LDA gives NaLiTaNbO6 [R3] a hole mass (harmonic mean over directions) of 2.250 m_e and an energy of mixing from NaLiTa2O6 and NaLiNb2O6 in the R3 structure of 1.639 meV/atom.
PBE predicts that the (11-20) face of trigonal Pt3Ti3Ge2Si [P3m1] (8.4 Å thick film) has an electron affinity of 4.21 eV.
PBEsol predicts that a neutral Si vacancy (next to 4 Ni and 1 Pt) in Pt2Ni2GeSi3 [Pm] (32-atom cell, from the pure elements) has a formation energy of 1.60 eV.
PET-MAD-S 1.6 (machine-learned potential) predicts that cubic In4AsN3 [P-43m] has an energy of mixing from InN and InAs in the F-43m structure of 168.3 meV/atom.